Calculated properties

Crystal	Symmetry	Case	Theory	Remark	Binding energy of interstitial S to the vacancy (positive if they attract, without zero-point energy) [eV]	Binding energy of interstitial S to the vacancy (positive if they attract, with zero-point energy from r2SCAN) [eV]
titanium nitride	#225	V_Ti–S complex, sulfur with 2 N in its first coordination shell	RPBE on rescaled r2SCAN geometries	not checked against measurements; the small cell strains the interstitial, raising its energy	1.92	1.93